DFT results

1. surface step HCOOH* + F* → HCOO* + HF* on the (110) face of molybdenum: optB88-vdW//rev-vdW-DF2 (remark: the same calculation in rev-vdW-DF2 missed its lab check; the top lies below the separated reactants or products) activation energy relative to the separately adsorbed reactants 0.40 eV
2. free-standing HfO$_{2}$ slab (parent phase: antipolar orthorhombic Pbca, orientation: (201), cation layers: 5), indices based on a 10.0 × 5.2 × 5.0 Å unit cell, bare surfaces: LDA on r2SCAN+rVV10 geometries (remark: not checked against measurements) energy of the parent bulk crystal relative to the bulk monoclinic (P21/c) phase 28.9 meV per cation
3. zincblende SiC, Ti on the C site, using elemental reference phases for the atomic chemical potentials: DFT-HSE06 (remark: a hybrid suits this metal reservoir poorly; not checked against measurements) formation energy with the Fermi level at midgap 5.73 eV, stable charge state q at midgap E$_{F}$ 2 e, defect formation energy ΔH$_{D}$,q (q = +3, E$_{F}$ = E$_{V}$) 3.41 eV, defect formation energy ΔH$_{D}$,q (q = +2, E$_{F}$ = E$_{V}$) 3.50 eV
4. rutile GeO2 (space group P42/mnm), Hf on Ge's site, in its lowest form at each charge: DFT-r2SCAN (remark: not checked against measurements) defect relaxation volume for q = 0 10.1 Å³, slope of the defect formation energy versus biaxial strain in the (001) plane (tensile positive) for charge state 0 -153 meV/%, ∂E$_{form}$/∂ε for [100] uniaxial loading with free lateral relaxation, tensile strain positive, charge 0 -41 meV/%
5. CoSi$_{2}$ (space group #225), freestanding 0.75-nm-thick (110)-oriented thin film, 4 atomic layers thick, top surface covered by an ordered nitrogen overlayer at 5 atoms nm⁻², T = 300 K, current ∥ [001]: DFT-r2SCAN (remark: not checked against measurements) ballistic conductance divided by width (G$_{b}$/W) 4.19 G₀/nm, ballistic electrical conductance divided by cross-section area 0.432 ×10¹⁵ S/m², specific ballistic conductance (G/A) divided by its bulk value 0.545, conductivity ratio σ/σ$_{bulk}$ assuming equal, constant relaxation times 0.214, ballistic conductance relative to the clean film along the same crystal direction 0.655
6. the gas-phase reaction V(NtBu)Me3 → V(NtBu)Me2 + Me: a collision-limit estimate on r2SCAN-D4//PBE0-D3(BJ) (remark: not checked against measurements) maximum possible log10 k∞ at 200 °C, k∞ in s⁻¹ -8.6, maximum possible log10 k∞ at 300 °C, k∞ in s⁻¹ -3.9, maximum possible log10 k∞ at 400 °C, k∞ in s⁻¹ -0.6
7. reaction NH2* + O* → NH* + OH* on Ni/Si-terminated NiSi(010) (axes b < a < c): rev-vdW-DF2 (remark: not checked against measurements) reaction energy at infinite separation of the adsorbed species 0.20 eV
8. a stack of MoSe2, WSe2 and WSe2 (bottom to top) in AbA BcB AbA stacking, sites lettered from the bottom, anions in capitals, strained to a common lattice: HSE06-D3(BJ) on r2SCAN+rVV10 geometries (remark: not checked against measurements) electrostatic potential jump from the vacuum below to the vacuum above 27.3 mV, 2D polarization P$_{z}$ (+z upward, normal to the layers) 0.242 pC/m
9. anatase TiO$_{2}$ (space group #141), B on the Ti site, using elemental reference phases for the atomic chemical potentials: rev-vdW-DF2 with HSE06 band edges (remark: not checked against measurements) formation energy with the Fermi level at midgap 4.88 eV, stable charge state q at midgap E$_{F}$ -1 e
10. amorphous SiO2 with 4.1 OH per nm², etch step (*O)3SiF + HF(g) + H2O(g) → (*O)2SiF2 + *OH + H2O(g) (HF breaking the Si-O back bond, with H2O as the proton's relay), at a site where one Si atom starts bonded to F at 1.59, O at 1.60, O at 1.62, O at 1.63 Å, 1.45 nm² cell: transition-state theory on rev-vdW-DF2//r2SCAN+rVV10 (remark: r2SCAN+rVV10 missed its lab check on barriers; a higher saddle may lie on the way; one patch of a glass that a learned potential made; one site of one small amorphous model; the reference surface relaxed to a lower form; the surface is metastable, as it has a lower form) log10 of the surface reaction rate constant in s⁻¹ at 25 °C, from the adsorbed state 0.4, log10 of the surface reaction rate constant in s⁻¹ at 250 °C, from the adsorbed state 5.1, log10 of the surface reaction rate constant in s⁻¹ at 600 °C, from the adsorbed state 7.5
11. the gas-phase dissociative ionization e⁻ + AlMe2(OSiMe3) → AlMe(OSiMe3) + CH3⁺ + 2 e⁻: B2GP-PLYP-D3(BJ)//ωB97X-D3(BJ) (remark: not checked against measurements) E$_{th}$ (thermochemical, 0 K) 13.23 eV
12. gas-phase dissociative electron attachment e⁻ + α-terpinene → C9H13⁻ (SMILES C[CH]C1=CC=C(C)CC1) + CH3, parent molecule: 1-isopropyl-4-methyl-1,3-cyclohexadiene: B2GP-PLYP-D3(BJ)//ωB97X-D3(BJ) (remark: not checked against measurements) E$_{th}$ (thermochemical, 0 K) 2.10 eV
13. gas-phase reaction Mn(CF3)(CO)5 → Mn(CO)5 + CF3: a collision-limit estimate on ωB97M(2)//PBE0-D3(BJ) (remark: not checked against measurements) maximum possible log10 k∞ at 200 °C, k∞ in s⁻¹ -9.0, maximum possible log10 k∞ at 300 °C, k∞ in s⁻¹ -4.2, maximum possible log10 k∞ at 400 °C, k∞ in s⁻¹ -0.8
14. gas-phase reaction NbF5(PH3) → NbF5 + PH3: a collision-limit estimate on ωB97M(2)//PBE0-D3(BJ) (remark: not checked against measurements) maximum possible log10 k∞ at 200 °C, k∞ in s⁻¹ 11.7, maximum possible log10 k∞ at 300 °C, k∞ in s⁻¹ 12.7
15. the reaction CH3CH(CH3)NHCCH* → CH3CH(CH3)NCCH* + H* on Co/Si-terminated CoSi(100): RPBE//rev-vdW-DF2 (remark: not checked against measurements) reaction energy at infinite separation of the adsorbed species 0.42 eV
16. AlN(0001) slab with a mixed top termination of 75% Al–NH$_{2}$ and 25% Al–NH$_{3}$, surface N atom (bonded to 2 H and N; accepting 2 H bonds from N; 1.1 Å above the adsorbate-free surface's top heavy atom) beside reacted XeF2 (split into Xe (with no bond to the surface), F (with no bond to the surface) and F (on Al)), adsorption density 1.00 nm⁻²: r2SCAN ΔSCF on r2SCAN+rVV10 geometries (remark: its lab check passed, but had no case like this; the slab has an unscreened polarization field; other products may be lower) screening component of the substrate-referenced nitrogen 1s binding-energy shift 1.39 eV
17. gaseous WF5(NHMe), name: pentafluoro(methylamido)tungsten: B2GP-PLYP-D3(BJ)//ωB97X-D3(BJ) (remark: not checked against measurements) vertical IP 10.80 eV, EA_v 1.96 eV, adiabatic electron affinity (EA_a) 2.47 eV, vertical photodetachment energy of the anion 2.91 eV
18. Si-rich hydrogenated amorphous silicon nitride (a-SiN:H, 13 at.% H, Si$_{52}$N$_{56}$H$_{16}$ supercell), reaction Si-H + HF → Si-F + H2 of one molecule with one Si-H bond, via the lowest-energy TS located among the bonds studied: r2SCAN+rVV10 (remark: barely checked against measurements; the glass is a bond-switching model; probably about 0.2 eV too low, to judge by coupled cluster on molecules) E$_{act}$ with respect to the molecule's most favorable state next to the bond 1.10 eV
19. Si(111):H with one H per top Si, etch step (*Si)3SiF + HCl(g) → (*Si)2SiClF + *SiH (HCl breaking the Si-Si back bond), in-plane supercell area: 1.15 nm2: ωB97M-V//r2SCAN+rVV10 (remark: not checked against measurements) adsorption energy before reaction (negative if bound) -0.21 eV, energy of reaction, separated reactants to product -0.28 eV
20. gaseous WF4(NH2), name: amidotetrafluorotungsten: ωB97M-V//ωB97X-D3(BJ) E(cation, optimized) − E(cation, neutral geometry) -0.46 eV, energy of the optimised anion relative to the vertically formed anion -0.56 eV
21. free pair of neutral hydrogen and tellurium atoms, stationary H atom bombarded by Te at the stated lab energy, classical treatment, repulsive wall only, lowest state found: scalar-relativistic r2SCAN (remark: not checked against measurements) nuclear stopping cross section at 12759 eV 240 eV Å², nuclear stopping cross section at 38276 eV 333 eV Å², nuclear stopping cross section at 127587 eV 411 eV Å², nuclear stopping cross section at 382762 eV 398 eV Å²
22. rutile-structured TiO$_{2}$ with 2 yttrium substituted for titanium and 1 missing oxygen atom per 8 formula units, most energetically favorable configuration examined, (110) film with -2% biaxial misfit strain, symmetry P1: DD-PBE0 on r2SCAN+rVV10 geometries (remark: not checked against measurements; for one orientation of the dopants) calculated electronic band gap 4.5 eV
23. breaking of the In-O bond in a cluster model of In$_{2}$O$_{3}$, In(OH)$_{2}$(H$_{2}$O)-OIn(OH)$_{2}$(H$_{2}$O), on reaction with OH⁻ in the aqueous phase, hydrolysis reaction, 3 additional explicit waters, etchant concentration 1 mol/L: B3LYP-D4/C-PCM (remark: this method missed its lab check; the metal has fewer neighbors than in many solids, so may react far more easily than its film; the metal may hold too few waters; ωB97M-V's barriers on metals are below measured ones; forms with a further bridge, which can be much lower, were left out) Gibbs energy change at 25 °C on going from the structure at the foot of the ωB97M-V barrier to the one at its top 23.3 kJ/mol
24. amorphous ternary oxide containing gallium and zinc in a mole ratio of 5 to 1, Ga atom (neighbours O at 1.88, 1.88 and 1.89 Å; nearest metal Ga at 2.80 Å; 2.16 Å from the defect) with the most spin in its sphere at an O vacancy holding one H (charge 0; as H on metal; the missing O was bonded to 3 Ga; nearest metals Ga at 1.7 Å, Ga at 2.2 Å, Ga at 2.4 Å, Ga at 3.1 Å and Zn at 3.5 Å): LAK on r2SCAN geometries (remark: a learned potential made the glass; this form is never the stable one in HSE06) atomic s spin population ρ$_{s}$ in the PAW sphere 0.198 electrons, p contribution to the atom's net spin in its projector augmented-wave (PAW) sphere 0.129 electrons, d component of the site-projected spin magnetisation (PAW sphere) 0.001 electrons
25. splitting of SiFCH$_{3}$* into co-products CH$_{3}$* and SiF* on the (110) face of tungsten: rev-vdW-DF2 C–Si distance in the transition state, breaking bond 2.33 Å, magnitude of the TS imaginary frequency with the slab atoms held fixed 271 cm⁻¹, transition-state net Bader charge of the adsorbate -0.45 e, ZPE correction to the forward barrier -0.03 eV
26. amorphous phase of InGaZnO$_{4}$ (270 K/ps quench), O atom (bonded to 2 In and 2 Ga; 3.27 Å from the defect) at an O vacancy holding two H (charge 0; as two H on metals; the missing O was bonded to 2 Ga and 1 Zn; nearest metals Zn at 1.8 Å, Ga at 2.0 Å, Ga at 2.2 Å, In at 3.6 Å and Zn at 3.7 Å): HSE06 on r2SCAN geometries (remark: such values missed their lab check; a learned potential made the glass; includes a lasting rearrangement of the glass) C_Q(¹⁷O) 1.51 MHz
27. gaseous c-C5F8, name: octafluorocyclopentene: ωB97M-V//ωB97X-D3(BJ) C 2p component of the MO emptied upon vertical ionization 60 %, F 2p component of the MO emptied upon vertical ionization 33 %, residual weight of the vertically ionized orbital after projecting out the occupied free-atom shells 7 %, root-mean-square orbital radius r$_{rms}$ of the electron removed by vertical ionization 1.5 Å
28. aqueous [Sb(HO2)(OH)5]⁻, octahedral, singlet, ligand bound by 1 O, protonated at O; ligand, in any protonation state: peroxide: B3LYP-D4/C-PCM with no outer waters bond distance R(Sb–O) to the ligand 2.082 Å, min. bond length (Sb-OH) 2.005 Å, maximum Sb–OH bond distance 2.030 Å
29. gas-phase dissociative ionization e⁻ + nHexNH2 → CH3CH2CH2CH2CH2CHNH2⁺ + H + 2 e⁻, parent molecule: hexylamine: ωB97M-V//ωB97X-D3(BJ) E$_{th}$ (thermochemical, 0 K) 9.29 eV
30. few-layer MoSe$_{2}$ (N = 4, stacking order AbA BcB AbA BcB), site order bottom to top, uppercase = anion, symmetric double-gate doping, T$_{el}$ = 300 K, fixed ions: rev-vdW-DF2 with spin-orbit coupling (remark: not checked against measurements) carrier fraction in layer 3 (counted from the bottom) at 1×10¹³ cm⁻² hole doping 0.35, carrier fraction in layer 4 (counted from the bottom) at 1×10¹³ cm⁻² hole doping 0.12, carrier fraction in layer 1 (counted from the bottom) at 0.3×10¹³ cm⁻² hole doping 0.11, carrier fraction in layer 2 (counted from the bottom) at 0.3×10¹³ cm⁻² hole doping 0.44, carrier fraction in layer 3 (counted from the bottom) at 0.3×10¹³ cm⁻² hole doping 0.35, carrier fraction in layer 4 (counted from the bottom) at 0.3×10¹³ cm⁻² hole doping 0.10
31. the reaction NH2NH* → NHNH* + H* on Rh(111) precovered with 11.9 F per nm², 1.01 nm² cell: optB88-vdW//rev-vdW-DF2 (remark: the same calculation in rev-vdW-DF2 missed its lab check on clean surfaces' barriers; the barrier may be too high, as the path starts above the reactants' lowest state) transition-state energy relative to the adsorbed reactant 2.93 eV, activation barrier for the back reaction starting from separately adsorbed products 1.60 eV, coverage-induced shift of the transition-state energy from its clean-surface value, both relative to the gas phase 0.99 eV
32. asymmetric 40.5° grain boundary (5 -14 3)/(-5 -13 6) (Σ23) in fcc Cu: DFT-r2SCAN (remark: not checked against measurements) grain boundary energy 1.05 J/m²